DFT results

3C-SiC (space group F-43m) doped with 1.8×10²¹ cm⁻³ Ga occupying 3.7% of the Si sites (periodically doped with neutral impurities, r2SCAN cell parameters from before doping, excluding SOC) was studied in HSE06 on r2SCAN geometries (remark: not checked against measurements; unreliable, as the coarse k-mesh may polarize the carriers falsely), where its spin splitting of the valence band edge (minority minus majority) equals 0.089 eV and its spin splitting of the conduction band edge (minority minus majority) equals 0.001 eV.